| Formula | System | Functional | Remark | Reaction energy, ΔE [eV] |
|---|---|---|---|---|
| unsaturated bond on a Ge atom bonded to three other Ge atoms, close to the interface of Al$_{2}$O$_{3}$ on Ge(001) | 0.6 Å into the Ge from interface 2, the lower (001) face of Ge against Al2O3, total charge 0, reaction: among the atoms of Ge• + HCl, a step that breaks O-Al, Al-Cl, O-H and Al-Cl and forms Ge-Cl, Ge-H and Al-O | r2SCAN | one path at one site in one model; not checked against measurements | 2.02 |
| V_O near the SiO$_{2}$/relaxed Si$_{0.25}$Ge$_{0.75}$(001) interface | 1.4 Å into the amorphous SiO2 from interface 1, total charge 0, reaction: Si-Si + H2 → Si-H + H-Si | HSE06 | one path at one site in one model; the reactants have a lower arrangement; the products have a lower arrangement; not checked against measurements | 0.78 |
| near-interface O vacancy in HfO$_{2}$/Si(001) | 6.5 Å into the amorphous HfO2 from interface 1, the upper (001) face of Si against HfO2, total charge 0, reaction: the O vacancy + H2 → 2 H on its cations | r2SCAN+rVV10 | one path at one site in one model; the start was held apart, and is no minimum; the H2 is bound to the site; not checked against measurements | -1.94 |
| near-interface As dangling bond back-bonded to one Al, one Ga and one In in Al$_{2}$O$_{3}$/As-terminated In$_{0.5}$Ga$_{0.5}$As(001) | 1.0 Å into the In0.5Ga0.5As from interface 2, the lower As-terminated (001) face of In0.5Ga0.5As against Al2O3, total charge 0, reaction: As-H + HCl → As-Cl + H2 | HISS | one path at one site in one model; an end point may not be fully relaxed; the path dips below its end; not checked against measurements | -0.63 |